First-principles data

Within r²SCAN+rVV10, Tl2Ga4O9 [P6_3/mcm, #193] is found to have a K0 of 195 GPa.

Within r²SCAN, Y3MgNi2Rh3 [I4mm, #107] is found to have a formation energy from the elements of -0.48 eV per atom.

cubic lithium fluoride (100) deposited on tetragonal strontium disulfide (001), coincidence cell 2 was studied in r²SCAN+rVV10 with HSE06 band edges, where its valence band step from SrS2 to LiF equals -3.05 eV and its conduction band step from SrS2 to LiF equals 6.42 eV.

Within r²SCAN+rVV10 with HSE06 band edges, cubic strontium sulfide (100) deposited on cubic lead telluride (100) is found to have a valence band step from PbTe to SrS of -0.760 eV and a conduction band step from PbTe to SrS of 2.27 eV.